First-principles data

formula & symmetry & system & method & remark & surface energy σ [J/m²] \\
\hline
B2 AgSc(110) surface & Pm$\bar{3}$m & d$_{slab}$ = 12.0 Å & PBE & doubtful: it includes the strain energy of another functional's geometry & 1.1 \\